First-principles data

Calculations on hexagonal Co₅Ni₂SiGe₃ (P6̄m2) (under 9 GPa) with PBEsol yield a computed electronic band gap of 0.00 eV. Calculations on paraelectric lithium metaniobate (under 9 GPa) with HSE06@PBE yield a computed electronic band gap of 4.65 eV. Experimentally, LiNbO3 (R3c) at ambient pressure has a band gap of 4.0 eV (approximate value). Calculations on rhombohedral SrAl₂SnO₆ (R3) with BLYP yield a computed electronic band gap of 2.17 eV. Calculations on cubic TiMoPt₄ (F4̄3m) with LAK yield a computed electronic band gap of 0.00 eV.